[DFT (PBEsol)] Mn2Ni4PbGa in R-3m: volume per atom = 12.9 Å³ per atom